Relaxed structures from a DFT study of these cases:
- HfCl4 adsorbed on a full inhibitor layer of butanal (bound by butanal → C4H7O* + ½ H2; 5.6 per nm²) on bare TiN(100)
- the reaction HfCl4 → HfCl3* + Cl* at a full inhibitor layer of butanal (bound by butanal → C4H7O* + ½ H2; 5.6 per nm²) on bare TiN(100)
- the reaction [C4H7O]* + HfCl4 → Cl* + [C4H7O]HfCl3* at a full inhibitor layer of butanal (bound by butanal → C4H7O* + ½ H2; 5.6 per nm²) on bare TiN(100)
- HfCl4 adsorbed on a full inhibitor layer of butanal (bound by butanal → C4H7O* + ½ H2; 5.6 per nm²), less one molecule per cell, on bare TiN(100)
- the reaction [C4H7O]* + HfCl4 → Cl* + [C4H7O]HfCl3* at a full inhibitor layer of butanal (bound by butanal → C4H7O* + ½ H2; 5.6 per nm²), less one molecule per cell, on bare TiN(100)
- the reaction HfCl4 → HfCl4* (between the inhibitors) at a full inhibitor layer of butanal (bound by butanal → C4H7O* + ½ H2; 5.6 per nm²), less one molecule per cell, on bare TiN(100)
- the reaction HfCl4 → HfCl3* + Cl* at a full inhibitor layer of butanal (bound by butanal → C4H7O* + ½ H2; 5.6 per nm²), less one molecule per cell, on bare TiN(100)

They can include metastable forms and reference structures, such as a clean host or a free molecule. Learned potentials proposed many of the starting structures, and made any amorphous part.

A slab (C40H70N80O10Ti80), relaxed in r2SCAN+rVV10 with the first 80 atoms held:
280
Lattice="13.3585 0 0 0 13.3585 0 0 0 27.5" pbc="T T F"
N 0 0 6
N 6.679 0 6
Ti 4.676 0.668 6
Ti 11.355 0.668 6
N 2.672 1.336 6
N 9.351 1.336 6
Ti 0.668 2.004 6
Ti 7.347 2.004 6
N 5.343 2.672 6
N 12.023 2.672 6
Ti 3.34 3.34 6
Ti 10.019 3.34 6
N 1.336 4.008 6
N 8.015 4.008 6
Ti 6.011 4.676 6
Ti 12.691 4.676 6
N 4.008 5.343 6
N 10.687 5.343 6
Ti 2.004 6.011 6
Ti 8.683 6.011 6
N 0 6.679 6
N 6.679 6.679 6
Ti 4.676 7.347 6
Ti 11.355 7.347 6
N 2.672 8.015 6
N 9.351 8.015 6
Ti 0.668 8.683 6
Ti 7.347 8.683 6
N 5.343 9.351 6
N 12.023 9.351 6
Ti 3.34 10.019 6
Ti 10.019 10.019 6
N 1.336 10.687 6
N 8.015 10.687 6
Ti 6.011 11.355 6
Ti 12.691 11.355 6
N 4.008 12.023 6
N 10.687 12.023 6
Ti 2.004 12.691 6
Ti 8.683 12.691 6
Ti 0 0 8.112
Ti 6.679 0 8.112
N 4.676 0.668 8.112
N 11.355 0.668 8.112
Ti 2.672 1.336 8.112
Ti 9.351 1.336 8.112
N 0.668 2.004 8.112
N 7.347 2.004 8.112
Ti 5.343 2.672 8.112
Ti 12.023 2.672 8.112
N 3.34 3.34 8.112
N 10.019 3.34 8.112
Ti 1.336 4.008 8.112
Ti 8.015 4.008 8.112
N 6.011 4.676 8.112
N 12.691 4.676 8.112
Ti 4.008 5.343 8.112
Ti 10.687 5.343 8.112
N 2.004 6.011 8.112
N 8.683 6.011 8.112
Ti 0 6.679 8.112
Ti 6.679 6.679 8.112
N 4.676 7.347 8.112
N 11.355 7.347 8.112
Ti 2.672 8.015 8.112
Ti 9.351 8.015 8.112
N 0.668 8.683 8.112
N 7.347 8.683 8.112
Ti 5.343 9.351 8.112
Ti 12.023 9.351 8.112
N 3.34 10.019 8.112
N 10.019 10.019 8.112
Ti 1.336 10.687 8.112
Ti 8.015 10.687 8.112
N 6.011 11.355 8.112
N 12.691 11.355 8.112
Ti 4.008 12.023 8.112
Ti 10.687 12.023 8.112
N 2.004 12.691 8.112
N 8.683 12.691 8.112
Ti 4.666 0.648 10.223
Ti 11.37 0.658 10.221
N 2.674 1.342 10.23
N 9.353 1.33 10.241
Ti 0.669 1.987 10.222
Ti 7.349 2.023 10.213
N 5.338 2.664 10.241
N 12.022 2.676 10.226
Ti 3.347 3.366 10.218
Ti 10.003 3.352 10.208
N 1.328 4.006 10.25
Ti 6.013 4.666 10.232
Ti 12.679 4.711 10.211
Ti 2.014 6.007 10.238
Ti 8.71 6.006 10.228
Ti 4.672 7.347 10.233
Ti 11.353 7.355 10.23
Ti 0.64 8.669 10.226
Ti 7.358 8.713 10.23
Ti 3.372 10.038 10.219
Ti 10.031 9.996 10.229
N 1.338 10.678 10.235
Ti 6.003 11.33 10.219
Ti 12.687 11.363 10.228
N 10.683 12.017 10.236
Ti 1.993 12.691 10.222
Ti 8.677 12.67 10.219
N 6.678 13.356 10.234
N 8.012 4.012 10.264
N 4.012 5.349 10.27
N 10.688 5.349 10.263
N 0.003 6.684 10.272
N 6.689 6.683 10.259
N 2.669 8.024 10.259
N 9.35 8.012 10.275
N 5.348 9.343 10.268
N 12.023 9.353 10.274
N 8.02 10.688 10.27
N 4.007 12.026 10.264
N 0.001 13.356 10.267
Ti 6.669 0 12.206
Ti 2.664 1.331 12.209
Ti 12.034 2.649 12.196
N 12.681 4.654 12.246
Ti 1.328 10.698 12.21
Ti 10.697 12.044 12.22
N 4.672 0.674 12.329
N 11.352 0.673 12.344
Ti 9.334 1.333 12.295
N 0.667 2.006 12.332
N 7.325 1.979 12.287
Ti 5.342 2.677 12.302
N 3.312 3.327 12.294
N 10.044 3.329 12.259
Ti 1.334 4.02 12.304
N 6.042 4.675 12.317
N 2.034 6.018 12.323
N 8.678 5.987 12.293
Ti 6.674 6.671 12.26
N 4.679 7.327 12.315
N 11.36 7.351 12.316
Ti 2.69 8.011 12.287
N 0.675 8.697 12.338
N 7.336 8.69 12.289
N 3.327 10.037 12.266
N 10.026 10.035 12.307
N 6.01 11.365 12.318
N 12.696 11.367 12.32
N 2 12.693 12.314
N 8.685 12.706 12.314
Ti 8.019 3.991 12.434
Ti 13.343 6.697 12.436
Ti 4.007 5.334 12.463
Ti 10.695 5.315 12.543
Ti 9.37 8.018 12.489
Ti 5.356 9.368 12.481
Ti 8.022 10.704 12.538
Ti 0.007 0.012 12.597
Ti 12.033 9.362 12.59
Ti 3.999 12.037 12.556
O 8.22 3.582 14.347
O 0.113 6.354 14.317
O 9.11 7.959 14.317
O 5.085 9.201 14.33
O 0.04 0.027 14.418
O 4.207 4.994 14.368
O 10.741 5.237 14.362
O 11.978 9.375 14.41
O 7.971 10.815 14.37
O 3.937 12.071 14.385
H 7.927 0.926 14.734
H 3.752 2.355 14.692
C 9.111 2.682 14.693
H 2.622 9.974 14.714
C 8.931 1.332 14.797
H 12.945 3.775 14.759
C 5.023 4.042 14.781
C 0.912 5.409 14.762
C 4.758 2.709 14.886
H 10.109 3.077 14.902
C 0.612 4.092 14.925
H 1.922 5.731 15.028
C 4.114 8.543 14.957
H 9.897 12.8 15.047
H 6.022 4.369 15.078
H 7.957 5.692 15.074
C 8.057 7.796 15.111
C 2.846 8.991 15.114
H 10.969 0.825 15.195
H 5.687 0.817 15.301
H 6.436 11.784 15.331
C 9.969 0.464 15.444
H 1.549 2.208 15.374
C 7.508 6.611 15.441
H 4.422 7.595 15.395
H 1.012 7.95 15.507
H 7.656 8.719 15.527
C 7.376 11.244 15.48
C 10.721 5.58 15.646
C 11.431 9.57 15.608
C 3.482 12.35 15.604
H 2.717 13.131 15.648
C 5.635 1.829 15.724
H 6.645 2.238 15.737
H 2.517 3.637 15.724
H 10.806 10.464 15.685
C 13.272 13.319 15.743
C 1.506 3.232 15.767
H 10.363 6.59 15.835
H 0.069 11.251 15.886
C 1.839 8.407 16.059
H 13.138 0.926 16.23
H 5.558 6.084 16.209
H 11.466 3.773 16.409
C 13.295 12.178 16.438
H 12.236 7.873 16.515
C 11.106 4.771 16.643
C 6.505 6.511 16.551
H 2.883 6.567 16.633
H 1.376 9.25 16.587
H 4.625 10.921 16.599
C 11.617 8.756 16.654
C 7.866 10.992 16.701
C 3.895 11.719 16.71
H 8.78 10.407 16.764
H 6.274 7.517 16.918
C 9.784 0.425 16.961
C 2.398 7.433 17.09
H 8.745 0.207 17.209
H 4.082 1.37 17.18
C 5.108 1.742 17.159
C 1.061 3.204 17.231
H 0.045 2.82 17.345
H 7.297 4.645 17.324
H 10.034 1.396 17.396
H 10.411 13.017 17.421
H 5.122 2.731 17.624
H 1.077 4.216 17.643
C 7.046 5.645 17.69
H 1.597 7.059 17.733
H 3.143 7.923 17.723
H 5.721 1.067 17.761
H 1.727 2.578 17.829
H 6.356 12.034 17.774
C 13.094 12.07 17.914
C 10.979 8.963 17.988
H 10.559 9.973 18.048
C 7.213 11.386 17.981
H 2.549 12.723 18.006
C 11.09 5.156 18.084
H 7.96 6.078 18.104
H 10.122 8.281 18.1
H 12.154 11.532 18.095
C 3.401 12.04 18.081
H 10.576 6.115 18.199
H 6.033 9.582 18.233
H 0.507 11.411 18.325
H 12.284 0.682 18.367
H 12.119 5.313 18.439
H 2.264 10.205 18.361
H 6.315 5.541 18.495
H 0.67 0.556 18.573
H 7.909 11.973 18.593
H 4.175 12.581 18.642
C 13.087 0.018 18.693
H 9.404 3.912 18.656
C 6.771 10.164 18.79
H 10.976 3.148 18.896
C 3.02 10.795 18.882
C 10.434 4.095 18.967
H 7.621 9.507 18.991
H 3.888 10.151 19.03
H 12.339 7.706 19.113
C 11.945 8.724 19.148
H 12.794 9.407 19.097
H 6.332 10.454 19.747
H 12.943 13.183 19.757
H 2.629 11.062 19.867
H 10.429 4.397 20.016
H 11.452 8.86 20.112

A slab (C40Cl4H70HfN80O10Ti80), relaxed in r2SCAN+rVV10 with the first 80 atoms held:
285
Lattice="13.3585 0 0 0 13.3585 0 0 0 30" pbc="T T F"
N 0 0 6
N 6.679 0 6
Ti 4.676 0.668 6
Ti 11.355 0.668 6
N 2.672 1.336 6
N 9.351 1.336 6
Ti 0.668 2.004 6
Ti 7.347 2.004 6
N 5.343 2.672 6
N 12.023 2.672 6
Ti 3.34 3.34 6
Ti 10.019 3.34 6
N 1.336 4.008 6
N 8.015 4.008 6
Ti 6.011 4.676 6
Ti 12.691 4.676 6
N 4.008 5.343 6
N 10.687 5.343 6
Ti 2.004 6.011 6
Ti 8.683 6.011 6
N 0 6.679 6
N 6.679 6.679 6
Ti 4.676 7.347 6
Ti 11.355 7.347 6
N 2.672 8.015 6
N 9.351 8.015 6
Ti 0.668 8.683 6
Ti 7.347 8.683 6
N 5.343 9.351 6
N 12.023 9.351 6
Ti 3.34 10.019 6
Ti 10.019 10.019 6
N 1.336 10.687 6
N 8.015 10.687 6
Ti 6.011 11.355 6
Ti 12.691 11.355 6
N 4.008 12.023 6
N 10.687 12.023 6
Ti 2.004 12.691 6
Ti 8.683 12.691 6
Ti 0 0 8.112
Ti 6.679 0 8.112
N 4.676 0.668 8.112
N 11.355 0.668 8.112
Ti 2.672 1.336 8.112
Ti 9.351 1.336 8.112
N 0.668 2.004 8.112
N 7.347 2.004 8.112
Ti 5.343 2.672 8.112
Ti 12.023 2.672 8.112
N 3.34 3.34 8.112
N 10.019 3.34 8.112
Ti 1.336 4.008 8.112
Ti 8.015 4.008 8.112
N 6.011 4.676 8.112
N 12.691 4.676 8.112
Ti 4.008 5.343 8.112
Ti 10.687 5.343 8.112
N 2.004 6.011 8.112
N 8.683 6.011 8.112
Ti 0 6.679 8.112
Ti 6.679 6.679 8.112
N 4.676 7.347 8.112
N 11.355 7.347 8.112
Ti 2.672 8.015 8.112
Ti 9.351 8.015 8.112
N 0.668 8.683 8.112
N 7.347 8.683 8.112
Ti 5.343 9.351 8.112
Ti 12.023 9.351 8.112
N 3.34 10.019 8.112
N 10.019 10.019 8.112
Ti 1.336 10.687 8.112
Ti 8.015 10.687 8.112
N 6.011 11.355 8.112
N 12.691 11.355 8.112
Ti 4.008 12.023 8.112
Ti 10.687 12.023 8.112
N 2.004 12.691 8.112
N 8.683 12.691 8.112
Ti 4.656 0.638 10.206
Ti 11.355 0.647 10.207
N 2.674 1.339 10.232
N 9.35 1.335 10.241
Ti 0.666 1.974 10.218
Ti 7.354 2.037 10.2
N 5.341 2.664 10.23
N 12.019 2.681 10.232
Ti 3.361 3.376 10.2
Ti 10.002 3.372 10.204
N 1.329 4.011 10.235
Ti 6.011 4.674 10.212
Ti 12.672 4.728 10.203
Ti 2.004 6.033 10.215
Ti 8.717 6 10.218
N 6.683 6.686 10.243
Ti 4.648 7.36 10.212
Ti 7.355 8.716 10.22
Ti 10.017 10.008 10.241
Ti 5.998 11.316 10.215
N 10.689 12.013 10.244
Ti 8.689 12.644 10.215
Ti 2.008 12.664 10.223
N 0.004 13.35 10.239
N 6.68 13.354 10.237
N 8.01 4.014 10.256
N 10.688 5.35 10.273
N 4.007 5.351 10.258
N -0.001 6.687 10.273
Ti 11.356 7.352 10.25
N 2.668 8.026 10.266
N 9.351 8.011 10.273
Ti 0.669 8.669 10.252
N 5.345 9.341 10.26
N 12.026 9.355 10.293
Ti 3.354 10.029 10.252
N 1.335 10.678 10.269
N 8.014 10.684 10.267
N 4.012 12.017 10.267
Ti 12.691 11.366 10.375
Ti 6.686 0.01 12.198
Ti 2.673 1.333 12.214
Ti 9.342 1.351 12.226
Ti 5.34 2.679 12.217
Ti 12.023 2.671 12.203
Ti 1.342 3.985 12.206
Ti 6.667 6.661 12.203
Ti 0.004 0.071 12.335
N 4.686 0.692 12.321
N 11.343 0.706 12.3
N 0.676 2.031 12.338
N 7.332 1.979 12.3
N 3.333 3.322 12.313
N 10.016 3.315 12.292
N 12.7 4.647 12.289
N 6.015 4.673 12.298
N 2.007 5.982 12.284
N 8.66 5.989 12.286
N 4.694 7.331 12.275
N 11.351 7.339 12.338
N 0.664 8.674 12.308
N 7.332 8.674 12.267
N 3.37 10.031 12.3
N 10.003 10.008 12.317
N 6.017 11.364 12.291
Ti 10.659 12.062 12.321
N 2.028 12.714 12.301
N 8.657 12.72 12.292
Ti 2.673 8 12.45
Ti 12.015 9.312 12.399
Ti 1.377 10.718 12.354
Ti 7.996 3.988 12.5
Ti 3.997 5.342 12.51
Ti 10.686 5.32 12.54
Ti 9.319 8.007 12.523
Ti 8.002 10.689 12.545
Ti 0.006 6.641 12.611
Ti 5.358 9.326 12.607
N 12.701 11.387 12.556
Ti 4.052 12.047 12.557
O 8.013 3.817 14.337
O 4.14 5.196 14.328
O 9.023 7.85 14.33
O 13.332 0.075 14.377
O 10.735 5.198 14.359
O 0.032 6.498 14.403
O 5.438 9.256 14.407
O 7.963 10.802 14.358
O 4.154 12.226 14.383
O 12.089 9.536 14.463
Cl 2.727 7.922 14.667
Cl 10.426 12.349 14.787
H 8.009 1.166 14.914
H 8.485 5.967 14.921
Cl 1.632 10.761 14.867
Hf 12.702 11.503 14.867
H 12.582 1.911 14.974
C 0.048 1.211 15.134
C 4.922 4.632 15.241
C 8.457 7.017 15.21
H 4.395 0.704 15.265
C 8.557 3.162 15.354
H 5.891 5.117 15.383
H 10.295 9.068 15.392
H 6.621 11.911 15.434
H 1.92 5.05 15.478
C 7.531 11.31 15.506
C 4.147 13.012 15.459
C 8.548 1.838 15.581
C 11.006 5.444 15.634
C 11.354 9.207 15.574
C 0.393 6.454 15.686
C 5.172 9.494 15.69
H 3.604 3.106 15.793
H 10.967 6.498 15.911
H 5.132 10.546 15.943
C 1 1.412 16.036
C 4.58 3.557 15.964
H 9.046 3.816 16.078
H 1.741 0.627 16.166
H 11.331 3.463 16.224
C 1.382 5.698 16.166
H 13.202 7.147 16.313
H 4.898 7.518 16.327
C 7.942 7.388 16.389
C 11.303 4.503 16.54
H 0.327 3.339 16.629
H 7.893 8.443 16.647
C 4.893 8.565 16.611
H 9.05 10.529 16.707
C 8.134 11.114 16.685
C 3.864 12.568 16.692
H 9.232 0.201 16.761
C 9.157 1.285 16.844
C 11.913 9.122 16.785
H 3.584 11.525 16.795
H 6.449 3.449 16.942
H 12.989 9.256 16.883
H 10.186 1.646 16.951
H 5.559 1.953 16.973
C 0.998 2.555 16.989
H 1.993 3.006 17.035
H 7.669 5.377 17.007
C 5.445 3.038 17.061
Cl 12.887 12.144 17.184
H 3.019 6.058 17.411
C 7.483 6.383 17.395
C 1.948 5.846 17.539
H 6.402 6.46 17.554
H 3.436 1.028 17.735
H 10.09 8.635 17.755
H 6.632 12.098 17.814
C 3.845 0.035 17.942
H 1.368 7.901 17.904
H 3.255 8.983 17.881
C 11.651 4.817 17.954
C 11.135 8.821 18.022
C 4.351 8.942 17.956
C 7.594 11.603 17.984
H 7.377 1.197 18.091
C 8.375 1.637 18.111
H 12.725 4.656 18.107
H 1.921 4.889 18.076
H 11.482 5.883 18.129
H 8.259 2.717 18.216
H 4.665 9.961 18.203
H 4.867 0.212 18.306
H 12.948 1.694 18.398
C 0.596 2.115 18.399
C 1.32 6.931 18.402
H 11.514 7.882 18.442
H 8.261 12.356 18.419
C 4.921 3.386 18.456
H 3.901 3.026 18.608
H 4.911 4.469 18.597
H 9.263 6.404 18.638
H 0.271 6.718 18.618
H 6.834 9.663 18.566
C 8.187 6.549 18.743
H 2.023 12.508 18.724
H 1.267 1.342 18.775
H 11.032 2.924 18.819
H 10.795 10.836 18.772
H 9.811 4.189 18.922
H 4.383 6.976 18.876
H 8.892 1.268 19.001
C 10.882 3.993 18.983
C 7.438 10.463 18.991
C 3.045 12.714 19.049
H 0.623 2.956 19.097
H 8.028 7.552 19.146
C 4.708 7.996 19.098
C 11.228 9.893 19.108
H 5.552 2.944 19.232
H 8.414 10.046 19.248
H 5.782 7.964 19.284
H 3.503 11.759 19.319
H 1.844 7.015 19.355
H 12.267 10.092 19.376
H 7.811 5.829 19.474
H 6.964 10.804 19.914
H 3.006 13.332 19.948
H 11.213 4.225 19.997
H 4.217 8.304 20.023
H 10.702 9.564 20.006

A slab (C40Cl4H70HfN80O10Ti80), relaxed in r2SCAN+rVV10 with the first 80 atoms held:
285
Lattice="13.3585 0 0 0 13.3585 0 0 0 30" pbc="T T F"
N 0 0 6
N 6.679 0 6
Ti 4.676 0.668 6
Ti 11.355 0.668 6
N 2.672 1.336 6
N 9.351 1.336 6
Ti 0.668 2.004 6
Ti 7.347 2.004 6
N 5.343 2.672 6
N 12.023 2.672 6
Ti 3.34 3.34 6
Ti 10.019 3.34 6
N 1.336 4.008 6
N 8.015 4.008 6
Ti 6.011 4.676 6
Ti 12.691 4.676 6
N 4.008 5.343 6
N 10.687 5.343 6
Ti 2.004 6.011 6
Ti 8.683 6.011 6
N 0 6.679 6
N 6.679 6.679 6
Ti 4.676 7.347 6
Ti 11.355 7.347 6
N 2.672 8.015 6
N 9.351 8.015 6
Ti 0.668 8.683 6
Ti 7.347 8.683 6
N 5.343 9.351 6
N 12.023 9.351 6
Ti 3.34 10.019 6
Ti 10.019 10.019 6
N 1.336 10.687 6
N 8.015 10.687 6
Ti 6.011 11.355 6
Ti 12.691 11.355 6
N 4.008 12.023 6
N 10.687 12.023 6
Ti 2.004 12.691 6
Ti 8.683 12.691 6
Ti 0 0 8.112
Ti 6.679 0 8.112
N 4.676 0.668 8.112
N 11.355 0.668 8.112
Ti 2.672 1.336 8.112
Ti 9.351 1.336 8.112
N 0.668 2.004 8.112
N 7.347 2.004 8.112
Ti 5.343 2.672 8.112
Ti 12.023 2.672 8.112
N 3.34 3.34 8.112
N 10.019 3.34 8.112
Ti 1.336 4.008 8.112
Ti 8.015 4.008 8.112
N 6.011 4.676 8.112
N 12.691 4.676 8.112
Ti 4.008 5.343 8.112
Ti 10.687 5.343 8.112
N 2.004 6.011 8.112
N 8.683 6.011 8.112
Ti 0 6.679 8.112
Ti 6.679 6.679 8.112
N 4.676 7.347 8.112
N 11.355 7.347 8.112
Ti 2.672 8.015 8.112
Ti 9.351 8.015 8.112
N 0.668 8.683 8.112
N 7.347 8.683 8.112
Ti 5.343 9.351 8.112
Ti 12.023 9.351 8.112
N 3.34 10.019 8.112
N 10.019 10.019 8.112
Ti 1.336 10.687 8.112
Ti 8.015 10.687 8.112
N 6.011 11.355 8.112
N 12.691 11.355 8.112
Ti 4.008 12.023 8.112
Ti 10.687 12.023 8.112
N 2.004 12.691 8.112
N 8.683 12.691 8.112
N 6.683 0 10.245
Ti 4.676 0.652 10.225
Ti 11.359 0.659 10.221
N 2.676 1.341 10.225
Ti 0.665 1.992 10.215
N 5.348 2.662 10.248
N 12.022 2.677 10.226
Ti 10.004 3.338 10.237
Ti 3.354 3.363 10.21
N 1.327 4.007 10.241
Ti 6.011 4.655 10.233
Ti 12.673 4.714 10.209
Ti 2.013 6.007 10.228
Ti 8.722 6.008 10.23
N 6.687 6.678 10.241
Ti 4.664 7.347 10.222
Ti 11.351 7.364 10.238
Ti 0.637 8.67 10.225
Ti 7.359 8.712 10.216
Ti 3.37 10.038 10.212
Ti 10.027 9.993 10.241
N 1.334 10.679 10.233
Ti 6.001 11.339 10.224
Ti 12.678 11.36 10.232
N 10.68 12.014 10.239
Ti 2.001 12.689 10.216
Ti 8.681 12.678 10.237
N 9.353 1.33 10.263
Ti 7.363 2.018 10.256
N 8.018 4.013 10.267
N 4.011 5.348 10.26
N 10.689 5.347 10.273
N 0.001 6.686 10.27
N 2.664 8.025 10.254
N 9.349 8.014 10.274
N 5.347 9.344 10.264
N 12.02 9.355 10.273
N 8.017 10.689 10.27
N 4.009 12.028 10.258
N 0.004 13.354 10.26
Ti 6.678 0.014 12.232
Ti 2.67 1.333 12.199
Ti 12.027 2.656 12.204
N 12.684 4.659 12.241
Ti 6.663 6.665 12.215
Ti 1.327 10.694 12.206
Ti 10.693 12.041 12.242
N 4.67 0.671 12.323
N 11.378 0.657 12.283
N 0.673 2.011 12.317
Ti 5.359 2.688 12.323
N 3.308 3.333 12.263
N 10.04 3.331 12.342
Ti 1.332 4.017 12.295
N 6.03 4.68 12.313
N 2.035 6.02 12.302
N 8.682 6.003 12.284
N 4.675 7.32 12.298
N 11.363 7.36 12.315
Ti 2.686 8.01 12.286
N 0.666 8.7 12.341
N 7.325 8.674 12.277
N 3.321 10.037 12.252
N 10.017 10.029 12.326
N 5.996 11.364 12.308
N 12.698 11.362 12.319
N 2.009 12.691 12.299
N 8.676 12.692 12.315
Ti 9.357 1.333 12.389
N 7.351 1.996 12.406
Ti 8.045 3.994 12.359
Ti 13.354 6.704 12.431
Ti 4.001 5.333 12.451
Ti 10.713 5.331 12.527
Ti 9.327 7.994 12.537
Ti 5.343 9.362 12.463
Ti 7.997 10.677 12.537
Ti 0.025 0.012 12.554
Ti 12.022 9.364 12.611
Ti 3.995 12.033 12.576
O 0.186 6.351 14.301
O 9.09 7.933 14.336
O 5.014 9.17 14.297
O 0.104 0.045 14.369
H 3.689 2.339 14.434
O 4.141 4.995 14.356
O 10.885 5.393 14.374
O 11.964 9.42 14.447
O 7.821 10.709 14.356
O 3.914 12.022 14.394
H 11.702 1.506 14.638
H 11.09 12.664 14.567
H 12.99 3.764 14.682
C 0.975 5.387 14.719
H 2.564 9.959 14.681
H 9.387 12.135 14.712
C 9.669 0.928 14.768
C 4.667 2.675 14.755
C 4.895 4.021 14.825
C 0.661 4.066 14.848
H 6.585 7.064 14.797
C 4.03 8.499 14.884
C 10.699 1.832 14.955
Cl 8.113 4.288 14.98
H 1.986 5.693 14.994
C 2.769 8.962 15.057
H 6.277 11.816 15.143
C 10.117 12.864 15.052
H 5.429 0.72 15.164
H 8.708 1.203 15.209
H 1.574 2.162 15.235
H 5.801 4.348 15.33
H 4.317 7.531 15.295
H 10.22 10.021 15.327
C 7.184 11.263 15.395
O 10.664 2.983 15.503
C 8.396 7.918 15.469
C 11.203 9.599 15.536
C 5.435 1.718 15.616
H 2.565 3.565 15.612
C 11.086 5.922 15.55
C 7.145 7.482 15.638
H 0.926 7.976 15.582
H 6.474 2.038 15.697
C 1.551 3.174 15.658
H 10.721 6.944 15.661
H 0.204 11.181 15.697
C 3.514 12.217 15.653
C 0.117 13.26 15.696
H 2.777 13.011 15.776
C 1.799 8.423 16.066
H 0.051 0.835 16.252
H 8.943 8.305 16.325
C 0.169 12.078 16.312
H 12.2 4.386 16.483
H 4.668 10.71 16.524
C 11.697 5.332 16.622
H 4.942 6.036 16.643
H 1.412 9.305 16.591
C 7.638 11.148 16.647
C 10.324 12.747 16.562
H 2.711 6.523 16.669
C 3.951 11.508 16.702
C 11.595 9.266 16.774
H 8.521 10.536 16.794
H 10.628 11.745 16.85
H 11.09 0.089 16.892
C 6.44 7.579 16.95
H 5.716 8.406 16.905
H 12.587 8.841 16.884
H 3.755 1.363 16.95
C 4.806 1.655 17.01
C 1.139 3.116 17.128
Hf 9.578 3.816 17.053
C 2.4 7.476 17.098
H 9.403 13.01 17.079
H 0.116 2.762 17.27
H 6.408 5.465 17.446
C 5.714 6.302 17.367
H 13.095 6.673 17.409
H 4.861 2.636 17.487
H 1.205 4.115 17.564
H 3.281 7.922 17.563
H 6.128 12.302 17.573
H 5.322 0.939 17.65
H 1.804 2.459 17.692
H 7.169 7.861 17.715
Cl 7.857 2.389 17.814
C 12.164 6.205 17.757
C 7.063 11.812 17.847
C 0.061 11.901 17.785
H 11.45 7.014 17.877
H 1.681 7.257 17.89
H 10.047 8.487 18.028
C 10.742 9.338 18.014
H 10.103 10.225 18.001
H 12.463 11.404 17.972
H 0.812 11.177 18.116
C 3.531 11.786 18.108
H 2.683 12.473 18.103
H 7.732 12.614 18.184
Cl 8.953 5.711 18.34
H 5.23 6.43 18.337
H 12.658 0.475 18.437
H 1.054 0.36 18.462
Cl 11.038 2.671 18.539
H 2.389 9.96 18.462
H 4.335 12.315 18.636
C 0.133 13.159 18.636
H 6.2 10.021 18.726
C 3.2 10.531 18.915
H 13.076 4.696 19.044
H 4.065 9.869 18.978
C 6.861 10.84 19.009
C 12.431 5.57 19.116
H 12.281 8.514 19.311
C 11.527 9.303 19.327
H 7.815 10.399 19.311
H 12.039 10.243 19.529
H 11.51 5.26 19.606
H 0.096 12.901 19.696
H 12.927 6.297 19.763
H 2.905 10.791 19.933
H 6.436 11.343 19.88
H 10.858 9.104 20.164
